* Mn2GeO4 (manganese orthogermanate) [Pnma]: r2SCAN+U V/N 12.2 Å³/atom
* (010)-oriented K2NaCo(CN)6 surface [P21/c], top layer N, then CN and C, from the bulk band edges: hybrid DFT (HSE06) E_vac − E_CBM 2.56 eV
* MgZn7O8 [P3m1], vacancy on the O sublattice (VO), site 1b at 1/3 2/3 0.88: r2SCAN with HSE06 band edges (remark: further charges may be stable) charge-state transition level (2+/0) referenced to the VBM 1.61 eV, charge-state transition level (2+/0) under the CBM 1.21 eV
* Mg6Se5S [C2/m], (111) surface, ending in Mg2Se2 over Mg2SeS, from the bulk band edges: hybrid DFT (HSE06) E_vac − E_CBM 2.91 eV
* Sr6CaZr(BO3)6 [R-3], N-for-O substitution (NO), site 18f at 0.04 0.16 0.38: hybrid DFT (HSE06) charge-state transition level (+/0) referenced to the VBM 0.82 eV, charge-state transition level (+/0) under the CBM 5.26 eV, charge-state transition level (0/−) referenced to the VBM 2.20 eV, charge-state transition level (0/−) under the CBM 3.88 eV
* InGaZnO4 [P2/m], Si on Ga's site next to a vacancy of Ga, an ordered alloy: DFT (r2SCAN) (remark: the host may rearrange around Si_Ga–v_Ga(+1); Si_Ga–v_Ga can rearrange into a lower defect) charge-state transition level (+/2−) referenced to the VBM 0.43 eV
* MgHgSn2As4 [I-4], Li on Hg's site: hybrid DFT (HSE06) charge-state transition level (0/−) referenced to the VBM 0.01 eV, charge-state transition level (0/−) under the CBM 0.44 eV
* Cu2CdSnTeSe3 [Cm], Mn-for-Sn substitution (MnSn), in the growth that favours it most: r2SCAN+rVV10 with HSE06 band edges (remark: further charges may be stable) charge-state -1 formation energy (E_F at the VB maximum) 1.44 eV, charge-state -2 formation energy (E_F at the VB maximum) 1.90 eV
* InAlSb2 [P-4m2], Sn-for-In substitution (SnIn), in the growth that favours it most: r2SCAN+rVV10 with HSE06 band edges (remark: further charges may be stable) formation energy (E_F = E_g/2) 0.38 eV
* CsGaTe2 [C2/c], (110) surface, ending in GaTe2 over CsTe: r2SCAN+rVV10 E_SS − E_V (filled surface states) 0.11 eV, onset of empty surface states below the bulk CB edge 0.15 eV, direction-averaged surface stress (tensile positive) 0.0 N/m
* SrTiO3 (strontium titanate) [I4/mcm], Hf_i migration, tetragonal, q = +4: hybrid DFT (HSE06) 3D migration barrier 3.12 eV
* (101)-oriented LuTiSi surface [P4/nmm], top layer half a plane of Si, then Ti: DFT (r2SCAN) work function 4.62 eV
* B4 zinc oxide, Li–N complex (LiZn–NO): PBE0 (remark: the host may rearrange around Li_Zn–N_O(+4); the host may rearrange around Li_Zn–N_O(+2)) charge-state transition level (4+/2+) referenced to the VBM 0.78 eV
* ferroelectric lithium tantalate [R3c], H interstitial defect (H_i): hybrid DFT (HSE06) charge-state transition level (+/−) referenced to the VBM 4.69 eV, charge-state transition level (+/−) under the CBM 0.72 eV
* Lu2Cr2C3 [C2/m]: DFT (r2SCAN) magnetic moment per atom 0.00 Bohr magnetons per atom
* L-SbOF [Pnma], interstitial F: hybrid DFT (HSE06) charge-state transition level (+/−) referenced to the VBM 1.40 eV, charge-state transition level (+/−) under the CBM 2.78 eV